Calculated properties

At the DFT (PBEsol) level, Sr$_{3}$SiS [#74] shows a Debye temperature from elastic constants of 217.3 K. According to r2SCAN+D3(BJ), Sr3CaIrO6 [R-3c] has a largest on-site spin moment of 0.518 μB. According to optPBE-vdW, a Ni substitutional on Rh in C15 LaRh$_{2}$ [#227] (1 of 16 replaced) (remark: doubtful: the average over energy may be far from the value at the Fermi level itself, and can even change the other way) has a density of states N(E) averaged over approximately E$_{F}$ ± 0.4 eV of 0.637 states/eV per atom. According to hybrid DFT (HSE06), ScCoZn [#157] has a density of states N(E) averaged over approximately E$_{F}$ ± 0.4 eV of 0.549 states/eV per atom.